DFT results

Q: What does rev-vdW-DF2 give for Nb_W defect in a free-standing 2H-WSe2 monolayer (remark: depends on the cell's size; a carrier spreads over the cell; a lower bound, as the guest's own compounds aren't counted; not checked against measurements)?
A: The neutral defect formation energy (W-rich, Nb from bcc Nb) is -0.81 eV and the neutral defect formation energy (Se-rich, Nb from bcc Nb) is -2.29 eV.

Task: estimate the HSE06 result for N on S's site beside a vacancy of S in the same plane in free-standing monolayer 2H-MoS2 (remark: not checked against measurements).
Answer: neutral formation energy with elemental references N2 gas and α-sulfur 5.07 eV

Task: estimate the rev-vdW-DF2 result for W adatom on a freestanding h-BN monolayer (remark: not checked against measurements).
Answer: neutral defect formation energy referenced to bcc W 8.38 eV

Task: estimate the HSE06 result for I_Te defect in a free-standing 2H-MoTe2 monolayer (remark: a lower bound, as the guest's own compounds aren't counted; not checked against measurements).
Answer: E^f[D^0] at the Mo-rich limit, with solid I as the I reservoir 0.65 eV and E^f[D^0] at the Te-rich limit, with solid I as the I reservoir 1.15 eV

Q: What does rev-vdW-DF2 give for the C_S substitution with a neighbouring V_S on the far side of free-standing 1L 2H-WS2 (remark: a lower bound, as the guest's own compounds aren't counted; not checked against measurements)?
A: The formation energy in the neutral charge state in the W-rich limit, with C referenced to graphite is 3.03 eV and the formation energy in the neutral charge state in the S-rich limit, with C referenced to graphite is 5.52 eV.